Simulation summary

optB86b-vdW predicts that a bilayer of ZrSSe (S-Zr-Se from the bottom) on ZrS2 midway between AbC AbC and AbC BcA stacking (sites lettered from the bottom, anions in capitals, strained to a common lattice) (remark: not checked against measurements; sensitive to the choice of valence shells) has an E − E(AbC AbC) of 26.68 meV per unit cell and a van der Waals gap (distance between facing atomic planes) of 3.076 angstrom.
HSE06-D3(BJ) on r2SCAN+rVV10 geometries predicts that a bilayer of PtSSe (Se-Pt-S from the bottom) on PtSe2 in AbC CaB stacking (sites lettered from the bottom, anions in capitals, strained to a common lattice) (remark: not checked against measurements; sensitive to the layer spacing, which this method didn't relax) has an E − E(AbC AbC) of 191.06 meV per unit cell.